Calculated properties

[RPBE + a Boltzmann size-effect model] D022 Al3Ti in I4/mmm, averaged over orientations, single crystal with fully diffuse surfaces, D022 structure (remark: not checked against measurements; its bulk resistivity comes from a calculation that missed its lab check): ρ_film (5 nm, 295 K) = 24.2 micro-ohm cm, ρ_film (10 nm, 295 K) = 17.7 micro-ohm cm, ρ_film (20 nm, 295 K) = 14.2 micro-ohm cm, ρ_film (50 nm, 295 K) = 12.1 micro-ohm cm
[r2SCAN + a Boltzmann size-effect model] orthorhombic CaAg in #63, monocrystalline with (011) top facet, current flow in the plane of that facet and normal to [100], zero surface specularity (remark: not checked against measurements; its bulk resistivity comes from a calculation that missed its lab check): ρ_film (5 nm, 295 K) = 31.2 micro-ohm cm, ρ_film (10 nm, 295 K) = 22.3 micro-ohm cm, ρ_film (20 nm, 295 K) = 17.4 micro-ohm cm